Simulation summary

Task: estimate the DFT-r2SCAN result for Cd₂ZnS₃ (cadmium zinc sulfide) [Imm2, orthorhombic].
Answer: formation energy -0.86 eV per atom

Q: What does DFT (HSE06) give for double perovskite Ba₂NiMoO₆?
A: The band gap of the HSE06 run from which G0W0 starts is 3.66 eV.